Calculated properties

With DFT-HSE06, we obtain for Rb2SeBr4 [I4/mmm] a calculated lowest direct bandgap of 2.965 eV.